monoclinic IrPtSi2 (iridium platinum silicide) [No. 11], (010) face, thickness t = 3.5 Å | PW91 | near-Fermi-level density of states (DOS, window half-width ≈ 0.2 eV) 0.507 states/eV per atom
monoclinic SnTaS2Se2 [No. 6], freestanding sheet, 2 ML | r2SCAN+D3(BJ)-ATM+SOC | near-Fermi-level density of states (DOS, window half-width ≈ 0.2 eV) 0.391 states/eV per atom
monoclinic Pt-Pd compound Pt4Pd (100) [No. 12], thickness t = 12.0 Å | DFT (r2SCAN) | near-Fermi-level density of states (DOS, window half-width ≈ 0.2 eV) 1.660 states/eV per atom
hexagonal In-Sn compound InSn (10-10) [No. 194], thickness t = 8.0 Å | revPBE | near-Fermi-level density of states (DOS, window half-width ≈ 0.2 eV) 0.654 states/eV per atom
In2GaSeS3 [P3m1] | rev-vdW-DF2 | near-Fermi-level density of states (DOS, window half-width ≈ 0.2 eV) 0.432 states/eV per atom
Sb, (11-20)-oriented slab, slab thickness of about 11 Å | DFT-PBE (remark: doubtful) | near-Fermi-level density of states (DOS, window half-width ≈ 0.2 eV) 0.141 states/eV per atom
tetragonal Hf-Bi-Zn compound HfBiZn (110) [No. 123], thickness t = 9.1 Å | DFT-PBEsol (remark: doubtful: the cells may differ in a second way, such as a distortion that only some of them made, so their differences needn't come from the stated change) | near-Fermi-level density of states (DOS, window half-width ≈ 0.2 eV) 0.561 states/eV per atom
hexagonal Ta2AsP (11-20) [No. 187], thickness t = 5.0 Å | DFT (r2SCAN) | near-Fermi-level density of states (DOS, window half-width ≈ 0.2 eV) 0.492 states/eV per atom
WRu3 [P63/mmc], (0001) surface, 4.3 Å film | DFT (LDA) | near-Fermi-level density of states (DOS, window half-width ≈ 0.2 eV) 1.119 states/eV per atom
FeSe [P4/nmm], sheet, 3 layers | DFT-PBE (remark: doubtful) | near-Fermi-level density of states (DOS, window half-width ≈ 0.2 eV) 0.749 states/eV per atom
trigonal Pt2Se3Te [No. 156], freestanding sheet, 2 ML | PBE+D3(BJ) | near-Fermi-level density of states (DOS, window half-width ≈ 0.2 eV) 0.270 states/eV per atom
hexagonal CuSe (copper selenide) [No. 194], (10-10) face, thickness t = 13.4 Å | DFT-PBE | near-Fermi-level density of states (DOS, window half-width ≈ 0.2 eV) 0.690 states/eV per atom
MgNb2O5 [Cmcm], (001) surface, 14.7 Å film | DFT-PBEsol | near-Fermi-level density of states (DOS, window half-width ≈ 0.2 eV) 0.283 states/eV per atom
rhombohedral TiAlO3 (titanium aluminum oxide) [No. 148] | DFT-PBE | near-Fermi-level density of states (DOS, window half-width ≈ 0.2 eV) 0.404 states/eV per atom | spin polarization around the Fermi energy 99.70 % | maximum atom-resolved spin moment 0.651 μB
Ta-W compound TaW, (100)-oriented slab, t ≈ 10 Å, outermost Ta atoms replaced with Ti | DFT (LDA) | near-Fermi-level density of states (DOS, window half-width ≈ 0.2 eV) 1.230 states/eV per atom
VTeSe [P3m1], sheet, 3 layers | DFT (LDA) | near-Fermi-level density of states (DOS, window half-width ≈ 0.2 eV) 0.830 states/eV per atom | spin polarization around the Fermi energy -1.97 % | maximum atom-resolved spin moment 0.538 μB